DFT results

crystal & space group & system & theory & mean IS (vs. metallic Ru) [mm/s] \\
\hline
Zr5Ru4Al & P4/mmm & 99Ru Mössbauer spectrum & r2SCAN & -0.04 \\
V$_{6}$WRu$_{5}$ & Cmmm & 99Ru Mössbauer spectrum & r2SCAN & 0.08 \\
YZr$_{2}$Ru$_{3}$ & P4/mmm & 99Ru Mössbauer spectrum & r2SCAN & -0.09 \\
ScRu3Ga4 & Pmma & 99Ru Mössbauer spectrum & r2SCAN & -0.57 \\
V$_{5}$WRu$_{6}$ & P2/m & 99Ru Mössbauer spectrum & r2SCAN & 0.09 \\
V$_{5}$Ru$_{6}$Si & P2/m & 99Ru Mössbauer spectrum & r2SCAN & -0.04 \\
Sr$_{10}$TiRu$_{4}$O$_{20}$ & I4/mmm & 99Ru Mössbauer spectrum & r2SCAN & -0.27 \\
La$_{8}$Ru$_{3}$Ir & Cm & 99Ru Mössbauer spectrum & r2SCAN & 0.13 \\
WRu$_{2}$Ir & Amm2 & 99Ru Mössbauer spectrum & r2SCAN & -0.02 \\
VMnRu$_{4}$Si$_{2}$ & R$\bar{3}$m & 99Ru Mössbauer spectrum & r2SCAN & -0.35 \\
Ta$_{4}$WRu$_{3}$ & I4/mmm & 99Ru Mössbauer spectrum & r2SCAN & -0.03 \\
Ta$_{2}$VRu$_{5}$ & Pbam & 99Ru Mössbauer spectrum & r2SCAN & -0.04 \\
Ru$_{4}$Al$_{3}$Si & P4/mmm & 99Ru Mössbauer spectrum & r2SCAN & -0.40 \\
CoRu$_{3}$ & P$\bar{6}$m2 & 99Ru Mössbauer spectrum & r2SCAN & 0.06 \\
6H-barium ruthenate & - & 99Ru Mössbauer spectrum & r2SCAN & -0.33 \\
Sc$_{5}$Ru$_{4}$Rh & P4/mmm & 99Ru Mössbauer spectrum & r2SCAN & -0.12 \\